Computed values

At the r2SCAN level, barium hexafluorohafnate (Cmme, orthorhombic) (remark: has imaginary modes) shows a high-frequency relative permittivity of 2.41, a vibrational part of the static dielectric constant of 7.57, a refractive index (RI) of 1.55, a linear birefringence of 0.018, a normal-incidence reflectivity from ε$_∞$ of 0.047 and an α$_e$ of 9.06 Å³ per formula unit.

At the HSE06 level, niobyl phosphate (P4/n, tetragonal) shows a high-frequency relative permittivity of 3.60, a refractive index (RI) of 1.90, a linear birefringence of 0.008, a normal-incidence reflectivity from ε$_∞$ of 0.096 and an α$_e$ of 9.37 Å³ per formula unit.

According to HSE06, A-site-ordered perovskite Cu3Fe4O12Sm has a high-frequency relative permittivity of 7.69, a refractive index (RI) of 2.77, a linear birefringence of 0.000, a normal-incidence reflectivity from ε$_∞$ of 0.221 and an α$_e$ of 33.2 Å³ per formula unit.

At the r2SCAN level, Cu$_3$P$_{11}$ (Cm, monoclinic) shows a high-frequency relative permittivity of 12.5, a vibrational part of the static dielectric constant of 0.37, a refractive index (RI) of 3.53, a linear birefringence of 0.088, a normal-incidence reflectivity from ε$_∞$ of 0.312 and an α$_e$ of 47.7 Å³ per formula unit.

At the HSE06 level, KSn$_2$(AsO$_4$)$_3$ (R$\bar{3}$c, rhombohedral) shows a high-frequency relative permittivity of 2.80, a refractive index (RI) of 1.67, a linear birefringence of 0.012, a normal-incidence reflectivity from ε$_∞$ of 0.064 and an α$_e$ of 24.7 Å³ per formula unit.

According to r2SCAN, calcite-type aluminium orthoborate has a high-frequency relative permittivity of 3.04, a vibrational part of the static dielectric constant of 5.13, a refractive index (RI) of 1.74, a linear birefringence of 0.073, a normal-incidence reflectivity from ε$_∞$ of 0.073 and an α$_e$ of 3.82 Å³ per formula unit.

According to HSE06, calcium triphosphide (C2/m, monoclinic) has a high-frequency relative permittivity of 12.6, a refractive index (RI) of 3.54, a linear birefringence of 1.095, a normal-incidence reflectivity from ε$_∞$ of 0.313 and an α$_e$ of 15.4 Å³ per formula unit.

According to r2SCAN and PBEsol+U, MnMoN$_2$ (Pbcm, orthorhombic) has a high-frequency relative permittivity of 17.4, a vibrational part of the static dielectric constant of 12.7, a refractive index (RI) of 4.18, a linear birefringence of 0.809, a normal-incidence reflectivity from ε$_∞$ of 0.377 and an α$_e$ of 8.11 Å³ per formula unit.

According to HSE06, praseodymium oxytelluride (I4/mmm, tetragonal) has a high-frequency relative permittivity of 6.02, a refractive index (RI) of 2.45, a linear birefringence of 0.241, a normal-incidence reflectivity from ε$_∞$ of 0.177 and an α$_e$ of 16.4 Å³ per formula unit.

According to r2SCAN and r2SCAN+rVV10, WMo$_2$Se$_4$S$_2$ (P3m1, trigonal) has a high-frequency relative permittivity of 11.6, a vibrational part of the static dielectric constant of 0.21, a refractive index (RI) of 3.40, a linear birefringence of 1.497, a normal-incidence reflectivity from ε$_∞$ of 0.298 and an α$_e$ of 34.1 Å³ per formula unit.

According to HSE06, K$_3$IO$_5$ (P4/nmm, tetragonal) has a high-frequency relative permittivity of 2.54, a refractive index (RI) of 1.59, a linear birefringence of 0.074, a normal-incidence reflectivity from ε$_∞$ of 0.053 and an α$_e$ of 12.8 Å³ per formula unit.

At the HSE06 level, MgCd$_4$O$_5$ (I$\bar{4}$, tetragonal) shows a high-frequency relative permittivity of 4.14, a refractive index (RI) of 2.03, a linear birefringence of 0.002, a normal-incidence reflectivity from ε$_∞$ of 0.116 and an α$_e$ of 18.6 Å³ per formula unit.

At the HSE06 level, ScTaCo2Sb2 (Pmn21) shows a high-frequency relative permittivity of 15.7, a refractive index (RI) of 3.96, a linear birefringence of 0.010, a normal-incidence reflectivity from ε$_∞$ of 0.356 and an α$_e$ of 21.1 Å³ per formula unit.

According to HSE06, Sr2YRuO6 (P21/c) has a high-frequency relative permittivity of 4.77, a refractive index (RI) of 2.18, a linear birefringence of 0.017, a normal-incidence reflectivity from ε$_∞$ of 0.138 and an α$_e$ of 18.2 Å³ per formula unit.

According to HSE06, Au(BF$_4$)F (P4/n, tetragonal) has a high-frequency relative permittivity of 2.93, a refractive index (RI) of 1.71, a linear birefringence of 0.570, a normal-incidence reflectivity from ε$_∞$ of 0.069 and an α$_e$ of 8.53 Å³ per formula unit.

At the r2SCAN and r2SCAN+rVV10 level, InSiTe (R-3m) shows a high-frequency relative permittivity of 9.52, a vibrational part of the static dielectric constant of 1.63, a refractive index (RI) of 3.08, a linear birefringence of 0.216, a normal-incidence reflectivity from ε$_∞$ of 0.261 and an α$_e$ of 15.8 Å³ per formula unit.